Crystal	Symmetry	Theory	Remark	Absorption threshold for vertical transitions at α = 1 μm⁻¹ [eV]	Calculated absorption threshold measured from the band-gap energy [eV]	Absorption threshold for vertical transitions at α = 10 μm⁻¹ [eV]	Direct absorption coefficient at 589 nm [per μm]	Ideal solar cell efficiency η (thickness L = 0.5 μm, direct absorption) [%]
lithium metaarsenate (LiAsO<sub>3</sub>)	C2/c	r2SCAN shifted to the HSE06 gap	-	5.50	0.19	6.08	0.00	0.0
C<sub>17</sub>H<sub>15</sub>N<sub>2</sub>O<sub>3</sub>P	P-1	r2SCAN+rVV10 shifted to the HSE06 gap	-	4.37	0.03	4.59	0.00	0.0
BaEr2CoO5	Immm	r2SCAN+U shifted to the HSE06 gap	4f levels left out	3.90	0.67	5.23	0.00	0.2
C8H11BO4	P-1	r2SCAN+rVV10 shifted to the HSE06 gap	-	4.52	0.00	4.55	0.00	0.0
cadmium hypophosphite (Cd(H<sub>2</sub>PO<sub>2</sub>)<sub>2</sub>)	C2/c	r2SCAN+rVV10 shifted to the HSE06 gap	-	6.47	0.11	6.98	0.00	0.0
RbLiCdS2	I-4m2	r2SCAN+rVV10 shifted to the HSE06 gap	-	3.16	0.10	4.02	0.00	3.2
Bi<sub>6</sub>O<sub>16</sub>P<sub>2</sub>Zr	C2	r2SCAN shifted to the HSE06 gap + spin-orbit coupling	-	3.84	0.09	4.51	0.00	0.2
CaCs<sub>6</sub>F<sub>8</sub>	R-3	r2SCAN shifted to the HSE06 gap	-	7.49	0.16	7.89	0.00	0.0
Ba3LaInO6	R-3c	r2SCAN shifted to the HSE06 gap	-	4.80	0.24	5.17	0.00	0.0
CsH<sub>2</sub>S<sub>2</sub>Tl	I4/m	r2SCAN+rVV10 shifted to the HSE06 gap	-	2.99	0.17	3.73	0.00	4.7
AlKS<sub>4</sub>	P-1	r2SCAN+rVV10 shifted to the HSE06 gap	-	3.07	0.28	3.75	0.00	3.5
C<sub>11</sub>H<sub>17</sub>NO<sub>4</sub>	Cc	r2SCAN+rVV10 shifted to the HSE06 gap	-	6.30	0.00	6.36	0.00	0.0
F<sub>3</sub>KOV	C2/m	r2SCAN+U shifted to the HSE06 gap	-	4.37	0.01	6.89	0.00	0.0
C3H5N3S	P21/c	r2SCAN+rVV10 shifted to the HSE06 gap	-	4.46	0.02	4.51	0.00	0.0
CuLi<sub>2</sub>O<sub>4</sub>Pt	P2/m	r2SCAN shifted to the HSE06 gap	-	3.43	0.33	3.48	0.00	1.7
K2CeDySe4	P2/m	r2SCAN+rVV10 shifted to the HSE06 gap	4f levels left out	2.93	0.16	4.93	0.00	3.6
K<sub>2</sub>O<sub>2</sub>Sn	P2<sub>1</sub>2<sub>1</sub>2<sub>1</sub>	r2SCAN shifted to the HSE06 gap	-	3.17	0.00	3.44	0.00	2.9
Cl<sub>7</sub>CsIn<sub>2</sub>Mg<sub>2</sub>	R32	r2SCAN+rVV10 shifted to the HSE06 gap	-	4.33	0.33	4.34	0.00	0.0
C<sub>2</sub>H<sub>10</sub>ClN<sub>2</sub>O<sub>2</sub>P	P2<sub>1</sub>	r2SCAN+rVV10 shifted to the HSE06 gap	-	6.91	0.01	7.36	0.00	0.0
Cs2UF8	Imm2	r2SCAN shifted to the HSE06 gap	-	4.65	0.02	4.75	0.00	0.0
BaF<sub>7</sub>Ta	P2<sub>1</sub>/m	r2SCAN shifted to the HSE06 gap	-	8.09	0.13	8.57	0.00	0.0
cobalt metaborate (CoB<sub>2</sub>O<sub>4</sub>)	C2/c	r2SCAN+U shifted to the HSE06 gap	-	4.28	0.03	5.79	0.00	0.0
C<sub>8</sub>H<sub>12</sub>HgN<sub>2</sub>S<sub>2</sub>	C2/c	r2SCAN+rVV10 shifted to the HSE06 gap	-	3.16	0.01	3.20	0.00	3.1
yttrium trifluoride (YF<sub>3</sub>)	Cmcm	r2SCAN shifted to the HSE06 gap	-	10.35	0.49	10.69	0.00	0.0